Simulation summary

According to RPBE, substitutional Cl on the Al site in tetragonal zirconium trialuminide (Al3Zr) (I4/mmm, tetragonal) (the 4d Al site, D023 structure) (remark: not checked against measurements) has a ΔE_f relative to the most stable Cl site (Al-rich limit set by E_f = 0 for a native defect) of 2.11 eV, a ΔE_f relative to the most stable Cl site (Zr-rich limit set by E_f = 0 for a native defect) of 0.07 eV and a relative formation energy of Cl (most stable site = 0) at chemical potentials midway between the two limits of 0.48 eV. At the RPBE level, chlorine displaced off-center from the aluminum lattice site in trigonal Pt2Al3 (P-3m1, No. 164) (Al(2d) site) (remark: not checked against measurements) shows a ΔE_f relative to the most stable Cl site (Pt-rich limit set by E_f = 0 for a native defect) of 0.00 eV, a ΔE_f relative to the most stable Cl site (Al-rich limit set by E_f = 0 for a native defect) of 3.35 eV and a relative formation energy of Cl (most stable site = 0) at chemical potentials midway between the two limits of 1.40 eV. According to DFT-PBEsol, a Cl-for-Al substitution in monoclinic Al8Mo3 (No. 12) (the 4i Al site whose nearest neighbor is Mo at 2.55 Å, cell with β = 101°) (remark: not checked against measurements) has a ΔE_f relative to the most stable Cl site (Al-rich limit set by E_f = 0 for a native defect) of 2.74 eV, a ΔE_f relative to the most stable Cl site (Mo-rich limit set by E_f = 0 for a native defect) of 0.44 eV and a relative formation energy of Cl (most stable site = 0) at chemical potentials midway between the two limits of 1.07 eV. According to RPBE, the point defect Clᵢ in Ca1 Si1 (Cmcm, No. 63) (remark: not checked against measurements) has a ΔE_f relative to the most stable Cl site (Ca-rich limit set by E_f = 0 for a native defect) of 2.20 eV, a ΔE_f relative to the most stable Cl site (Si-rich limit set by E_f = 0 for a native defect) of 0.69 eV and a relative formation energy of Cl (most stable site = 0) at chemical potentials midway between the two limits of 1.09 eV. According to DFT-PBEsol, off-center Cl on the Al site in cubic Al2Lu (No. 227) (remark: not checked against measurements) has a ΔE_f relative to the most stable Cl site (Al-rich limit set by E_f = 0 for a native defect) of 1.50 eV, a ΔE_f relative to the most stable Cl site (Lu-rich limit set by E_f = 0 for a native defect) of 0.00 eV and a relative formation energy of Cl (most stable site = 0) at chemical potentials midway between the two limits of 0.00 eV. According to RPBE, substitutional Cl (Cl_Hf) in the off-centre configuration in Hf1 Si1 (Pnma, No. 62) (remark: not checked against measurements) has a ΔE_f relative to the most stable Cl site (Hf-rich limit set by E_f = 0 for a native defect) of 5.31 eV, a ΔE_f relative to the most stable Cl site (Si-rich limit set by E_f = 0 for a native defect) of 0.00 eV and a relative formation energy of Cl (most stable site = 0) at chemical potentials midway between the two limits of 1.93 eV. According to DFT-r2SCAN, the point defect Cl(Si) in Si2 Zr1 (Cmcm, No. 63) (the 4c Si site whose nearest neighbor is Si at 2.39 Å) (remark: not checked against measurements) has a ΔE_f relative to the most stable Cl site (Zr-rich limit set by E_f = 0 for a native defect) of 0.13 eV, a ΔE_f relative to the most stable Cl site (Si-rich limit set by E_f = 0 for a native defect) of 0.13 eV and a relative formation energy of Cl (most stable site = 0) at chemical potentials midway between the two limits of 0.13 eV. According to DFT-r2SCAN, interstitial Cl in PdAl (P213) (remark: not checked against measurements; a host atom left its site as it relaxed; may not be converged with the cell's size) has a ΔE_f relative to the most stable Cl site (Pd-rich limit set by E_f = 0 for a native defect) of 3.22 eV, a ΔE_f relative to the most stable Cl site (Al-rich limit set by E_f = 0 for a native defect) of 2.95 eV and a relative formation energy of Cl (most stable site = 0) at chemical potentials midway between the two limits of 2.43 eV. At the DFT-PBEsol level, off-center Cl on Cu's site in CuAl (C2/m) (the 4i Cu site whose nearest neighbor is Al at 2.38 Å, cell with β = 125°) (remark: not checked against measurements; a host atom left its site as it relaxed) shows a ΔE_f relative to the most stable Cl site (Cu-rich limit set by E_f = 0 for a native defect) of 0.17 eV, a ΔE_f relative to the most stable Cl site (Al-rich limit set by E_f = 0 for a native defect) of 0.00 eV and a relative formation energy of Cl (most stable site = 0) at chemical potentials midway between the two limits of 0.00 eV. According to DFT-r2SCAN, Cl on Ru's site in Ru (P63/mmc) (remark: not checked against measurements) has a relative formation energy of Cl (most stable site = 0) of 0.00 eV. According to DFT-PBEsol, the point defect Cl(Si) in Si2 Ta1 (P6₂22, No. 180) (remark: not checked against measurements) has a ΔE_f relative to the most stable Cl site (Ta-rich limit set by E_f = 0 for a native defect) of 0.00 eV, a ΔE_f relative to the most stable Cl site (Si-rich limit set by E_f = 0 for a native defect) of 1.45 eV and a relative formation energy of Cl (most stable site = 0) at chemical potentials midway between the two limits of 0.00 eV. According to RPBE, the point defect Clᵢ in Si1 Zr1 (Cmcm, No. 63) (remark: not checked against measurements) has a ΔE_f relative to the most stable Cl site (Zr-rich limit set by E_f = 0 for a native defect) of 4.50 eV, a ΔE_f relative to the most stable Cl site (Si-rich limit set by E_f = 0 for a native defect) of 2.15 eV and a relative formation energy of Cl (most stable site = 0) at chemical potentials midway between the two limits of 2.75 eV.